First-principles data

When PrRbSe$_4$ (No. 5) is calculated with HSE06, the position of the strongest Raman peak above 50 cm⁻¹ (HSE06) is 243 cm^-1, the HSE06 Raman efficiency of the most intense line above 50 cm⁻¹ is 102849 10⁻⁹ per cm and steradian, the sum of HSE06 scattering efficiencies of all Raman peaks above 50 cm⁻¹ excluding longitudinal optical phonons is 150564 10⁻⁹ per cm and steradian, the strongest-peak-to-total Raman area ratio A$_{peak}$/A$_{total}$ (HSE06) is 68 % and the HSE06 maximum zone-center phonon frequency without the non-analytical term correction is 243 cm^-1.
When CdI (No. 194) is calculated with HSE06+D3, the position of the strongest Raman peak above 50 cm⁻¹ (HSE06) is 91 cm^-1, the HSE06 Raman efficiency of the most intense line above 50 cm⁻¹ is 3694.8 10⁻⁹ per cm and steradian, the sum of HSE06 scattering efficiencies of all Raman peaks above 50 cm⁻¹ excluding longitudinal optical phonons is 4173.1 10⁻⁹ per cm and steradian, the strongest-peak-to-total Raman area ratio A$_{peak}$/A$_{total}$ (HSE06) is 89 % and the HSE06 maximum zone-center phonon frequency without the non-analytical term correction is 203 cm^-1.
When In$_2$TeO$_6$ (No. 136) is calculated with HSE06, the position of the strongest Raman peak above 50 cm⁻¹ (HSE06) is 774 cm^-1, the HSE06 Raman efficiency of the most intense line above 50 cm⁻¹ is 179.8 10⁻⁹ per cm and steradian, the sum of HSE06 scattering efficiencies of all Raman peaks above 50 cm⁻¹ excluding longitudinal optical phonons is 276.3 10⁻⁹ per cm and steradian, the strongest-peak-to-total Raman area ratio A$_{peak}$/A$_{total}$ (HSE06) is 65 % and the HSE06 maximum zone-center phonon frequency without the non-analytical term correction is 784 cm^-1.
We ran HSE06+D3 on MgPTe3 (R-3) (remark: relaxed again to a c axis 8% shorter than its try's) and found that its position of the strongest Raman peak above 50 cm⁻¹ (HSE06) is 156 cm^-1, its HSE06 Raman efficiency of the most intense line above 50 cm⁻¹ is 16975.9 10⁻⁹ per cm and steradian, its sum of HSE06 scattering efficiencies of all Raman peaks above 50 cm⁻¹ excluding longitudinal optical phonons is 41918.9 10⁻⁹ per cm and steradian, its strongest-peak-to-total Raman area ratio A$_{peak}$/A$_{total}$ (HSE06) is 40 % and its HSE06 maximum zone-center phonon frequency without the non-analytical term correction is 451 cm^-1.